Q: What does r2SCAN on HSE06 geometries give for an interstitial Ir atom in alpha-quartz SiO2 (charge 0, spin 1/2, about C1 symmetry, nucleus: O with 2 Si at 1.63 to 2.03 Å and 1 Ir at 1.97 Å, 1.97 Å from the atom with the most spin) (remark: the sign means little, as η is near 1)?
A: The ¹⁷O quadrupole coupling constant is 5.14 MHz.

Q: What does RPBE on rescaled r2SCAN geometries give for the Pt_Ni + H_i defect complex in NiSi in Pnma (MnP-type structure, 96-site supercell) (remark: not checked against measurements; only an order of magnitude, with no vibrational entropy)?
A: The equilibrium log₁₀[c_pair/(c1 c2)] in dilute solution at 100 °C (c1 and c2 for unpaired atoms, all concentrations per host atom) is 0.9 and the equilibrium log₁₀[c_pair/(c1 c2)] in dilute solution at 400 °C (c1 and c2 for unpaired atoms, all concentrations per host atom) is 0.9.

Q: What does r2SCAN give for migration of the Ta interstitial in Mo3Si in Pm-3n?
A: The Bader charge of Ta in the lowest-energy configuration is 0.88 e, the magnetic moment of the tantalum atom in the minimum-energy configuration is 0 μB, the ΔV_rel (ground state) is 28.4 Å3, the shortest Ta-Mo distance in the lowest-energy state is 2.51 angstrom and the shortest Ta-Si distance in the lowest-energy state is 2.70 angstrom.

Q: What does TASK give for W on Ga's site near the interface of amorphous SiO2 on amorphous InGaZnO4 (0.3 Å into the amorphous InGaZnO4 from interface 1) (remark: one site in one model)?
A: The thermodynamic transition level ε(+3/+2) relative to the valence band maximum of amorphous InGaZnO4 is 1.37 eV.